Computed values

Compound & Space group & Case & Functional & Remark & Result \\
\hline
Ba₂Sr₂CaO₅ & Cm, monoclinic & - & SevenNet-l3i5 (machine-learned potential) & - & maximum zone-centre phonon frequency ω_max of the modelled cell 353.9 cm⁻¹ \\
CsKScInCl₆ & R3, rhombohedral & - & r2SCAN & - & maximum zone-centre phonon frequency ω_max of the modelled cell 276.1 cm⁻¹; formation energy referenced to the R3̄ phases of Cs₂ScInCl₆ and K₂ScInCl₆ 6.142 meV per atom \\
ScIn₃O₆ & Pmn2₁, orthorhombic & - & r2SCAN & - & maximum zone-centre phonon frequency ω_max of the modelled cell 631.5 cm⁻¹ \\
TaIrCoAl & R3m & -3% biaxial strain in the (110) plane & MACE-MPA-0 (machine-learned potential) & - & maximum zone-centre phonon frequency ω_max of the modelled cell 336.6 cm⁻¹; strain energy Es 30.69 meV per atom; mean in-plane stress σ∥ (positive = tensile) -12.49 GPa \\
ordered In₀.₃₇₅Ga₀.₆₂₅Sb & I4̄m2, tetragonal & - & r2SCAN & - & maximum zone-centre phonon frequency ω_max of the modelled cell 206.2 cm⁻¹; formation energy referenced to the F4̄3m phases of InSb and GaSb 20.51 meV per atom \\
In₃AlN₂P₂ & Amm2, orthorhombic & - & PBEsol & - & maximum zone-centre phonon frequency ω_max of the modelled cell 488.5 cm⁻¹ \\
NiAs-type NiTe & P63/mmc & - & SevenNet-0 (machine-learned potential) & - & maximum zone-centre phonon frequency ω_max of the modelled cell 167.4 cm⁻¹ \\
Ta₂NbAu₆Ga₃ & Cmmm, orthorhombic & - & MACE-MPA-0 (machine-learned potential) & - & maximum zone-centre phonon frequency ω_max of the modelled cell 162.4 cm⁻¹ \\
scandia & P4̄2₁c, tetragonal & - & PBEsol & - & maximum zone-centre phonon frequency ω_max of the modelled cell 721.1 cm⁻¹ \\
KRb2ScCl6 & R-3 & - & HSE06 & - & maximum zone-centre phonon frequency ω_max of the modelled cell 286.4 cm⁻¹; formation energy referenced to the R3̄ phases of K₃ScCl₆ and Rb₃ScCl₆ -8.336 meV per atom \\
YMn₂SnSi & Cmcm, orthorhombic & - & r2SCAN & doubtful: the cells may be in different spin or electronic states, so their differences needn't come from the stated change & maximum zone-centre phonon frequency ω_max of the modelled cell 355.6 cm⁻¹ \\
GaBiS & C2/m, monoclinic & - & r2SCAN+D3(BJ) & - & maximum zone-centre phonon frequency ω_max of the modelled cell 308.9 cm⁻¹ \\